{"compound": "substitutional defect (O2)_N in an unsupported h-BN monolayer", "method": "rev-vdW-DF2", "remark": "such values missed their lab check", "(0/+1) level relative to the valence band maximum [eV]": -0.27, "(+1/0) charge transition level relative to the vacuum level [eV]": -6.25, "(−1/0) level relative to the valence band maximum [eV]": 1.48, "(0/-1) charge transition level relative to the vacuum level [eV]": -4.49}
{"compound": "4H-silicon carbide", "system": "Se_C, C(h) site, total magnetization 0 μ_B (q = +2) and 1 μ_B (q = +1)", "method": "r2SCAN meta-GGA", "remark": "this method missed its lab check", "(+1/+2) level relative to the valence band maximum [eV]": 2.01, "(+1/+2) level's depth below the conduction band minimum [eV]": 0.60}
{"compound": "2H-MoSe2", "space_group": "P63/mmc", "system": "Zr on Mo's site", "method": "G0W0@r2SCAN + r2SCAN+rVV10 relaxation energies", "remark": "less sure for a partly filled d or f shell; not converged with the cell's size; not checked against measurements", "(−2/−1) level relative to the valence band maximum [eV]": 0.69}
{"compound": "hafnium adatom on a free-standing trigonal-prismatic (2H) WS2 monolayer", "method": "r2SCAN+rVV10", "remark": "the same atoms are lower as another defect; such values missed their lab check", "(0/+1) level relative to the valence band maximum [eV]": 1.29, "(0/+1) level's depth below the conduction band minimum [eV]": 0.69, "(+1/0) charge transition level relative to the vacuum level [eV]": -4.67, "(−1/0) level relative to the valence band maximum [eV]": 2.17, "(−1/0) level's depth below the conduction band minimum [eV]": -0.20, "(0/-1) charge transition level relative to the vacuum level [eV]": -3.78}
{"compound": "monoclinic hafnia", "space_group": "P21/c, monoclinic", "system": "O_i, total magnetic moment 0 μB for q = +2 and 1 μB for q = +1", "method": "r2SCAN meta-GGA", "remark": "one charge would lose its carrier to a band; this method missed its lab check", "(+1/+2) level relative to the valence band maximum [eV]": -0.02, "(+1/+2) level's depth below the conduction band minimum [eV]": 4.60}
{"compound": "beta-silicon nitride", "system": "Pt_Si", "method": "G0W0@r2SCAN + r2SCAN relaxation energies", "remark": "spin-orbit coupling matters here, and is left out; less sure for a partly filled d or f shell; the host's gap may be too narrow; not converged with the cell's size; not checked against measurements", "(0/+1) level relative to the valence band maximum [eV]": 1.28, "(−1/0) level relative to the valence band maximum [eV]": 2.43}
{"compound": "2H-MoS2", "space_group": "P63/mmc", "system": "interstitial As", "method": "HSE06 hybrid DFT", "remark": "a lower state may be missing; a charge may not be stable; this method missed its lab check", "(+2/+3) level relative to the valence band maximum [eV]": 0.02, "(+2/+3) level's depth below the conduction band minimum [eV]": 1.43}
{"compound": "zinc-blende Si0.5Ge0.5", "system": "(B_Si–V_Ge) defect complex, ordered compound, not a random alloy, M_tot(q = -1) = 0 μB, M_tot(q = -2) = 1 μB", "method": "DD-r2SCAN", "remark": "the same atoms are lower as another defect; the spin is unsure; the pair isn't bound at some charges", "(−2/−1) level relative to the valence band maximum [eV]": 0.93, "(−2/−1) level's depth below the conduction band minimum [eV]": 0.16}
{"compound": "2H-WSe2", "space_group": "P63/mmc", "system": "Mn on W's site", "method": "r2SCAN+rVV10 with HSE06 band edges", "remark": "less sure for a partly filled d or f shell; this method missed its lab check", "(−1/0) level relative to the valence band maximum [eV]": 0.91, "(−1/0) level's depth below the conduction band minimum [eV]": 0.60}
{"compound": "ordered Hf0.5Zr0.5O2", "space_group": "P21, monoclinic", "system": "F_i, atomically ordered alloy", "method": "DD-RSH-CAM", "remark": "a lower state may be missing; the guest may have taken a host atom's site; this method missed its lab check", "(−1/+1) level relative to the valence band maximum [eV]": 2.58, "(−1/+1) level's depth below the conduction band minimum [eV]": 4.16}
{"compound": "ZnInGaO4", "space_group": "R3m", "system": "Li on Ga's site", "method": "HSE06 hybrid DFT", "remark": "a charge may not be stable; the carriers may be the host's own; the host's gap may be too narrow", "(+1/+2) level relative to the valence band maximum [eV]": 0.23, "(+1/+2) level's depth below the conduction band minimum [eV]": 2.83}
{"compound": "wurtzite gallium nitride", "space_group": "P63mc, hexagonal", "system": "Ga_i, total magnetic moment 0 μB for q = +3 and 1 μB for q = +2", "method": "DD-r2SCAN", "(+2/+3) level relative to the valence band maximum [eV]": 2.15, "(+2/+3) level's depth below the conduction band minimum [eV]": 1.54}